Simulation summary

Heusler Ru2VGa | r2SCAN | volume: 13 Å³ per atom